We ran HSE06 on the (0 1 0) surface of Al2Cs2P2S in C2/m (film 5.9 angstroms in thickness) and found that its nearest-neighbor distance averaged over all atoms is 2.586 angstrom, its extent of the slab's atomic coordinates along the surface normal is 5.016 angstrom and its shortest interatomic distance is 2.229 angstrom.

We ran PBEsol on the (0 0 1) surface of Zn2Ca3Si4 in C2/m (film 16.2 angstroms in thickness) and found that its DOS near E_F (about ±0.2 eV) is 0.421 states/eV per atom.